First-principles data

* the reaction RuCp2* → Ru(Cp)* + (Cp)* on Ru(0001) precovered with 7.5 H per nm², 1.59 nm² cell: r2SCAN+rVV10//rev-vdW-DF2 (remark: the same calculation in rev-vdW-DF2 missed its lab check on clean surfaces' barriers; DFT didn't follow the whole path) reaction barrier measured from the adsorbed reactant 1.50 eV, E_TS − E(gas-phase reactant) 0.13 eV
* surface reaction C2H4_ads → CH2CH_ads + H_ads on single-crystal Mo(321): r2SCAN+rVV10//rev-vdW-DF2 (remark: the same calculation in rev-vdW-DF2 missed its lab check) reaction barrier measured from the adsorbed reactant 0.61 eV, E_TS − E(gas-phase reactant) -1.48 eV